{"compound": "CsLiAg2Te2", "space_group": "P-3m1", "method": "DFT-HSE06", "volumetric mass density [g/cm³]": 5.684, "mean distance to the closest neighbouring atom [Å]": 3.028, "lattice constant a [Å]": 4.754, "cell length c [Å]": 9.118, "average nearest-neighbor distance at the 12-coordinate Li site [Å]": 3.151}
{"compound": "PbSiSnSr2", "space_group": "Pm", "method": "DFT-PBEsol", "remark": "without LO-TO splitting", "maximum zone-center phonon frequency (no LO-TO splitting) [cm⁻¹]": 283}
{"compound": "Cd4SeTe4Zn", "space_group": "I-4m2", "system": "-2.25% biaxial strain in the (001) plane", "method": "DFT-r2SCAN", "strain energy E_s [meV/atom]": 4.830, "direction-averaged in-plane stress σ_ip (positive for tension) [GPa]": -1.082}
{"compound": "Ti2ZnNi3Al2", "space_group": "P-4m2", "method": "DFT-PBEsol", "elastic constant C33 [GPa]": 208.1, "elastic constant C44 [GPa]": 109.3, "Hill-averaged Poisson ratio": 0.322, "longitudinal sound velocity v_l (polycrystalline) [km/s]": 6.302, "speed of sound (shear waves, polycrystal) [km/s]": 3.229, "Debye temperature derived from elastic moduli [K]": 460.0}
{"compound": "KLi2Sb", "space_group": "R-3m", "method": "HSE12", "remark": "without LO-TO splitting", "maximum zone-center phonon frequency (no LO-TO splitting) [cm⁻¹]": 380}
{"compound": "CoSnCl4F2", "space_group": "P-1", "method": "DFT-PBEsol", "heat of formation [eV/atom]": -1.21}
{"compound": "Br5ILi2Te", "space_group": "Cm", "system": "+2% uniaxial strain along [100], other dimensions held", "method": "HSE06+D3", "mean distance to the closest neighbouring atom [Å]": 2.668, "shortest center-to-vertex distance in the I coordination polyhedron [Å]": 2.844, "maximum first-shell I–neighbour separation r_max [Å]": 3.062}
{"compound": "AsB2P", "space_group": "Pmc21", "method": "DFT-PBEsol", "calculated minimum direct band gap [eV]": 0.969}
{"compound": "YZn4Zr", "space_group": "F-43m", "method": "rSCAN", "density of states within about 0.2 eV of the Fermi energy [states/eV per atom]": 1.119}
{"compound": "Cs2PbS4Th", "space_group": "P2/m", "method": "MACE-MPA-0+D3(BJ) (machine-learned potential)", "heat of formation [eV/atom]": -1.51}
{"compound": "AlBrCs2F5Na", "space_group": "I4mm", "method": "DFT-r2SCAN", "reciprocal of the direction-averaged inverse hole effective mass [m_0]": 1.083, "maximum zone-centre vibrational frequency of the computational cell [cm⁻¹]": 594.1}
{"compound": "AlSc2Si", "space_group": "Pmma", "method": "DFT (LDA)", "density of states within about 0.2 eV of the Fermi energy [states/eV per atom]": 0.800}